First-principles data

| Compound | Symmetry | Method | κL (Slack, 300 K) [W/mK] |
|---|---|---|---|
| HgRb2Se2 | No. 12 | Slack's formula on r2SCAN+rVV10's elastic constants | 0.3 |
| RbGaSe3 | P21/c | Slack's formula on r2SCAN+rVV10's elastic constants | 0.1 |
| ILa7LiO32Ta7 | No. 1 | Slack's formula on r2SCAN's elastic constants | 2.3 |